Simulation summary

compound	symmetry	system	functional	erbium Bader net charge at a total defect charge of +1 [e]
MgZn7Se8	F-43m	Er on Mg's site, an ordered alloy	r²SCAN	1.86